At the DLPNO-CCSD(T)/CBS//B3LYP-D4 plus ωB97M-V/SMD solvation level, the aqueous cleavage of the Si-Si bond of SiH3-SiH3 (a cluster model of silicon) by F⁻ (no further explicit waters, etchant at 1 mol/L, associative path) (remark: this method missed its lab check; with so few waters the separated reactants lie too high, so the etchant seems too reactive) shows a Gibbs free energy of the reactant complex relative to the separated reactants at 25 °C of 13.0 kJ mol⁻¹, a Gibbs free energy of the first transition state (Si-F bond formation) relative to the separated reactants at 25 °C of 19.3 kJ mol⁻¹, a Gibbs energy of the addition intermediate at 25 °C measured from the isolated reactants of -24.3 kJ mol⁻¹ and a ΔG(separated reactants → product complex) at 25 °C of 8.4 kJ mol⁻¹.

At the ωB97M-V/C-PCM//B3LYP-D4 level, the aqueous oxidation of the Si-H bond of Si(OH)-H on an edge of a ten-atom cage cut from silicon and capped with H, as on a (100) face (a cluster model of silicon) by H2O2 with HF (3 further explicit waters, etchant at 1 mol/L, its parts already together, multistep oxidation) (remark: this method missed its lab check) shows a Gibbs free energy of the reactant complex relative to the separated reactants at 25 °C of 26.1 kJ mol⁻¹, a Gibbs free energy of the first transition state (Si-O bond formation and 2 H transfers) relative to the separated reactants at 25 °C of 79.3 kJ mol⁻¹, a Gibbs energy of the addition intermediate at 25 °C measured from the isolated reactants of 69.3 kJ mol⁻¹, a ΔG‡_TS2 vs. infinitely separated reactants, H-O formation, Si-H and O-O scission, 2 H transfers, 25 °C of 114.2 kJ mol⁻¹ and a ΔG(separated reactants → product complex) at 25 °C of -423.9 kJ mol⁻¹.